Calculated properties

compound, case, method, length of the new C-Si bond in the product [Å]
α-cristobalite SiO2(101) slab with a surface concentration of 4.9 F atoms per nm², "ligand transfer F* + Al(CH3)3 → CH3* + AlF(CH3)2, which hands CH3 to a top Si atom (originally bonded to 3 O and 1 F), lateral cell area of 1.63 nm²", r2SCAN+rVV10, 1.83